## Ni₃₄Mn₃O₄₀ [I4/mmm]
Boltzmann equation in r2SCAN+U results
remark: without scattering by spins
r2SCAN+U direction-averaged lattice thermal conductivity κL at room temperature: 16.5 W/m·K

## Al2VO5 [C2/c], temperature: 300
Boltzmann equation in r2SCAN+U results
remark: without scattering by spins
r2SCAN+U direction-averaged lattice thermal conductivity κL at room temperature: 14.39 W/m·K
r2SCAN+U BTE phonon thermal conductivity κph in the direction of poorest heat conduction at room temperature: 12.94 W/m·K
r2SCAN+U Boltzmann-transport phonon thermal conductivity anisotropy factor (highest/lowest direction) at room temperature: 1.24

## Mg₂Ni₃O₈ [R3̄m], temperature: 300
Boltzmann equation in r2SCAN+U results
r2SCAN+U direction-averaged lattice thermal conductivity κL at room temperature: 33.65 W/m·K
r2SCAN+U BTE phonon thermal conductivity κph in the direction of poorest heat conduction at room temperature: 12.21 W/m·K
r2SCAN+U Boltzmann-transport phonon thermal conductivity anisotropy factor (highest/lowest direction) at room temperature: 3.63
average phonon linewidth-to-frequency ratio at room temperature from the Boltzmann transport equation with r2SCAN+U: 0.54 %
κC/(κP + κC) at room temperature (r2SCAN+U phonon BTE): 0.81 %

## murdochite-type Ni6MnO8 [Fm-3m], temperature: 300
Boltzmann equation in r2SCAN+U results
remark: without scattering by spins
r2SCAN+U direction-averaged lattice thermal conductivity κL at room temperature: 16.63 W/m·K
r2SCAN+U BTE phonon thermal conductivity κph in the direction of poorest heat conduction at room temperature: 16.63 W/m·K
r2SCAN+U Boltzmann-transport phonon thermal conductivity anisotropy factor (highest/lowest direction) at room temperature: 1.00

## NiV₄(PO₄)₆ [P1̄], temperature: 300
Boltzmann equation in r2SCAN+U results
remark: without scattering by spins
r2SCAN+U direction-averaged lattice thermal conductivity κL at room temperature: 3.44 W/m·K
r2SCAN+U BTE phonon thermal conductivity κph in the direction of poorest heat conduction at room temperature: 2.66 W/m·K
r2SCAN+U Boltzmann-transport phonon thermal conductivity anisotropy factor (highest/lowest direction) at room temperature: 1.59

## PbZnVO4(OH) [P212121], temperature: 300
Boltzmann equation in r2SCAN+U results
r2SCAN+U direction-averaged lattice thermal conductivity κL at room temperature: 1.11 W/m·K
r2SCAN+U BTE phonon thermal conductivity κph in the direction of poorest heat conduction at room temperature: 0.99 W/m·K
r2SCAN+U Boltzmann-transport phonon thermal conductivity anisotropy factor (highest/lowest direction) at room temperature: 1.19
average phonon linewidth-to-frequency ratio at room temperature from the Boltzmann transport equation with r2SCAN+U: 6.16 %
κC/(κP + κC) at room temperature (r2SCAN+U phonon BTE): 45.06 %

## Lu2V2O7 [P-1], temperature: 300
Boltzmann equation in r2SCAN+U results
remark: without scattering by spins
r2SCAN+U direction-averaged lattice thermal conductivity κL at room temperature: 6.37 W/m·K
r2SCAN+U BTE phonon thermal conductivity κph in the direction of poorest heat conduction at room temperature: 5.69 W/m·K
r2SCAN+U Boltzmann-transport phonon thermal conductivity anisotropy factor (highest/lowest direction) at room temperature: 1.24

## Ni₂TiO₄ (nickel orthotitanate) [Fd3̄m], temperature: 300
Boltzmann equation in r2SCAN+U results
remark: without scattering by spins
r2SCAN+U direction-averaged lattice thermal conductivity κL at room temperature: 24.31 W/m·K
r2SCAN+U BTE phonon thermal conductivity κph in the direction of poorest heat conduction at room temperature: 24.31 W/m·K
r2SCAN+U Boltzmann-transport phonon thermal conductivity anisotropy factor (highest/lowest direction) at room temperature: 1.00

## B-site ordered inverse spinel diiron nickel tetraoxide [P4₁22], temperature: 300
Boltzmann equation in r2SCAN+U results
remark: without scattering by spins
r2SCAN+U direction-averaged lattice thermal conductivity κL at room temperature: 27.2 W/m·K
r2SCAN+U BTE phonon thermal conductivity κph in the direction of poorest heat conduction at room temperature: 26.64 W/m·K
r2SCAN+U Boltzmann-transport phonon thermal conductivity anisotropy factor (highest/lowest direction) at room temperature: 1.06
experiment: NiFe2O4 (inverse spinel, Fd-3m): thermal conductivity 3.8 W/(m K) (298 K, approximate value)

## Ni18MnO20 [I4/mmm]
Boltzmann equation in r2SCAN+U results
remark: without scattering by spins
r2SCAN+U direction-averaged lattice thermal conductivity κL at room temperature: 18.7 W/m·K

## MnZrO₃ [R3̄], temperature: 300
Boltzmann equation in r2SCAN+U results
remark: without scattering by spins
r2SCAN+U direction-averaged lattice thermal conductivity κL at room temperature: 6.50 W/m·K
r2SCAN+U BTE phonon thermal conductivity κph in the direction of poorest heat conduction at room temperature: 5.83 W/m·K
r2SCAN+U Boltzmann-transport phonon thermal conductivity anisotropy factor (highest/lowest direction) at room temperature: 1.17

## Mn₃(SeO₃)₄ [P2₁/c], temperature: 300
Boltzmann equation in r2SCAN+U results
remark: without scattering by spins
r2SCAN+U direction-averaged lattice thermal conductivity κL at room temperature: 2.05 W/m·K
r2SCAN+U BTE phonon thermal conductivity κph in the direction of poorest heat conduction at room temperature: 1.59 W/m·K
r2SCAN+U Boltzmann-transport phonon thermal conductivity anisotropy factor (highest/lowest direction) at room temperature: 1.62

## Ni₂FeSbO₆ [R3], temperature: 300
Boltzmann equation in r2SCAN+U results
remark: without scattering by spins
r2SCAN+U direction-averaged lattice thermal conductivity κL at room temperature: 12.67 W/m·K
r2SCAN+U BTE phonon thermal conductivity κph in the direction of poorest heat conduction at room temperature: 12.33 W/m·K
r2SCAN+U Boltzmann-transport phonon thermal conductivity anisotropy factor (highest/lowest direction) at room temperature: 1.08

## FeSbO₄ (ferric antimonate) [Cmmm], temperature: 300
Boltzmann equation in r2SCAN+U results
remark: without scattering by spins
r2SCAN+U direction-averaged lattice thermal conductivity κL at room temperature: 29.44 W/m·K
r2SCAN+U BTE phonon thermal conductivity κph in the direction of poorest heat conduction at room temperature: 18.61 W/m·K
r2SCAN+U Boltzmann-transport phonon thermal conductivity anisotropy factor (highest/lowest direction) at room temperature: 2.27

## CaMgO₂ (calcium magnesium dioxide) [R3̄m], temperature: 300
Boltzmann equation in r2SCAN+U results
r2SCAN+U direction-averaged lattice thermal conductivity κL at room temperature: 14.77 W/m·K
r2SCAN+U BTE phonon thermal conductivity κph in the direction of poorest heat conduction at room temperature: 14.03 W/m·K
r2SCAN+U Boltzmann-transport phonon thermal conductivity anisotropy factor (highest/lowest direction) at room temperature: 1.16
average phonon linewidth-to-frequency ratio at room temperature from the Boltzmann transport equation with r2SCAN+U: 1.76 %
κC/(κP + κC) at room temperature (r2SCAN+U phonon BTE): 1.99 %

## KNaMnO₂ [C2/m], temperature: 300
Boltzmann equation in r2SCAN+U results
remark: without scattering by spins
r2SCAN+U direction-averaged lattice thermal conductivity κL at room temperature: 3.66 W/m·K
r2SCAN+U BTE phonon thermal conductivity κph in the direction of poorest heat conduction at room temperature: 2.14 W/m·K
r2SCAN+U Boltzmann-transport phonon thermal conductivity anisotropy factor (highest/lowest direction) at room temperature: 2.53